Simulation summary

triclinic MoFe₂Co₂ [P1̄, No. 2] was studied in SOGGA (remark: doubtful: it includes the strain energy of another functional's geometry), where its enthalpy of mixing ΔH_mix from the I4/m end members MoFe₄ and MoCo₄ equals 73.31 meV atom⁻¹.